* a-InGaZnO4 (cooling rate 3 K/ps), O atom (neighbours Ga at 1.86 Å (which has 3 O), Zn at 1.93 Å (4 O), In at 2.15 Å (5 O); 2.1 Å from the defect) at an O vacancy (charge 0; the missing O was bonded to 3 Ga; nearest metals Ga at 1.7 Å, Ga at 1.9 Å, Ga at 2.4 Å, Ga at 2.8 Å and Zn at 3.3 Å), broadened by 1 eV, energy scale aligned to the experimental peak of ZnO: r2SCAN with a full core hole (remark: not checked against measurements; a learned potential made the glass) peak cross-section of the O K-edge absorption (1st of 3 peaks) 0.72 Mb, peak cross-section of the O K-edge absorption (2nd of 3 peaks) 0.83 Mb, peak cross-section of the O K-edge absorption (3rd of 3 peaks) 0.37 Mb